First-principles data

B2 ScCd by r2SCAN -> calculated band gap 0.00 eV
scandium telluride (Sc$_{2}$Te$_{3}$) in No. 70 by r2SCAN+rVV10 -> calculated band gap 0.24 eV
MoTeSe in No. 62 by HSE06 -> calculated band gap 1.35 eV
barium magnesium tin oxide (Ba$_{7}$MgSn$_{12}$O$_{32}$) in No. 8, no spin by r2SCANh -> calculated band gap 3.54 eV
La$_{2}$GeS in No. 166 by r2SCAN -> calculated band gap 0.00 eV
Pb7CdSn8Te16 in Cm by HSEsol (remark: without spin-orbit coupling) -> calculated band gap 0.10 eV
lanthanum tin nitride (La$_{3}$SnN$_{2}$) in No. 194 by HSE06 -> calculated band gap 0.00 eV
AgAsSe$_{2}$ in No. 2, no spin by r2SCANh -> calculated band gap 0.81 eV [expt.: AgAsSe2 (rocksalt (B1), Fm-3m): band gap 0.9 eV]